Simulation summary

compound; symmetry; system; theory; remark; result
Nb9Pd25Au2; #5; distant dopant pair; r2SCAN; -; DOS within ~0.4 eV of E_F 0.497 states/eV per atom
Pd12CuSb3; #123; -; r²SCAN+SOC; -; DOS within ~0.4 eV of E_F 0.498 states/eV per atom
TaAg8; #139; -; PET-OMAD-S (machine-learned potential); -; formation energy 0.2 eV per atom
Sc2SbS; #160; -; PET-OMAD-S (machine-learned potential); -; cell volume per atom 20 Å³/atom
TlAlF4; #15; neutral vacant fluorine site (VF) (2-fold site), 24 atoms/cell; r²SCAN+rVV10; -; "total spin moment m_s of the cell 1 μB; largest atomic spin magnetic moment 0.034 μB"
YCo2SiP; #107; nickel substitutional on cobalt (NiCo), 1 in every 10 substituted; PET-OMat-S (machine-learned potential); -; substitutional energy 0.1 eV
GeTe2; I-42d; (110) surface, 8.2 Å film; LDA; -; surface energy 0.4 J m⁻²
CuHgInTe3; Cm; -; r²SCAN+D3(BJ)-ATM+SOC; doubtful: it includes the strain energy of another functional's geometry; formation energy -0.3 eV per atom
Sr3Bi2; R-3; Te substituting for Bi, 16.7% Te; r2SCAN; doubtful: two programs disagree under PBEsol; total spin moment m_s of the cell 0.998 μB
La5CS4; #87; (110) slab, 12.9 Å slab; PBEsol; -; surface energy 0.8 J m⁻²
ZrPdGe; Pnma; (010) surface, 7.9 Å film; r²SCAN+D3(BJ)-ATM; -; work function 4.3 eV
RuAl2; #139; (001) slab, 4.2 Å slab; LDA; doubtful: it includes the strain energy of another functional's geometry; surface energy 1.9 J m⁻²
Ag6SiSO8; #141; copper substitutional on silver (CuAg) (5-fold site), 1 in every 12 substituted; r2SCAN; -; substitutional energy -0.4 eV
VS2N3Cl2; P-1; -; rev-vdW-DF2; doubtful; m_e* 6.33 mₑ
Pd5Au2Zn2; #12; (001) slab, 11.3 Å slab; HSE06; -; calculated bandgap 0.0 eV
SrCaPb; #62; indium substitutional on lead (InPb), 1 in every 8 substituted; r²SCAN+rVV10; doubtful: it includes the strain energy of another functional's geometry; substitutional energy 1.1 eV
2H-TaS2; -; -; HISS; -; DOS within ~0.4 eV of E_F 0.531 states/eV per atom
antiperovskite Co3CuN; -; boron substitutional on nitrogen (BN), 1 in every 8 substituted; r²SCAN+rVV10; -; substitutional energy 1.2 eV
VTiTaC3; #156; neutral vacant carbon site (Va(C)) (next to 3 Ta and 3 Ti), 24-atom host supercell, chemical potentials taken from the elemental phases; r2SCAN; -; defect formation energy 1.2 eV
HfSnPtSe6; #8; -; rVV10; -; bulk modulus B_0 36 GPa
Hf2O; Pnnm; Cl substituting for O, 1 in 8; r²SCAN+D3(BJ); -; DOS within ~0.4 eV of E_F 0.319 states/eV per atom
ScTiNi6; #123; -; PBEsol; -; DOS within ~0.4 eV of E_F 0.802 states/eV per atom
MnIr5; #65; (010) slab, 22.7 Å slab; rMS-RPBEl; doubtful: it includes the strain energy of another functional's geometry; surface energy 3.1 J m⁻²
Sn3Se4; #12; (001) slab, 12.4 Å slab; HSE06; -; electron affinity (EA) 4.9 eV
Ge2C; #141; -; r²SCAN+rVV10; -; DOS within ~0.4 eV of E_F 0.122 states/eV per atom
In3Ga3AlP7; #160; cadmium substitutional on indium (CdIn) (site 3 of 3), 1 in every 9 substituted; WC; doubtful; "total spin moment m_s of the cell 0.449 μB; largest atomic spin magnetic moment 0.034 μB"
AlB2P3; #156; silicon substitutional on phosphorus (SiP) (site 4 of 6), 1 in every 18 substituted; vdW-DF-C09; doubtful: it includes the strain energy of another functional's geometry; substitutional energy 1.7 eV
TiMo2Al; #216; gallium substitutional on aluminum (GaAl), 1 in every 16 substituted; rev-vdW-DF2; -; DOS within ~0.4 eV of E_F 0.917 states/eV per atom
InCrS3; #36; -; rVV10; -; cell volume per atom 21 Å³/atom
Rb2CuAuCl6; I4/mmm; (100) surface, 3.5 Å film; LDA; doubtful: it includes the strain energy of another functional's geometry; surface energy 0.3 J m⁻²
Sc2N; #166; -; WC; -; DOS within ~0.4 eV of E_F 0.820 states/eV per atom
VHf2NbC4; #12; (010) slab, 7.9 Å slab; PBEsol; -; work function 3.7 eV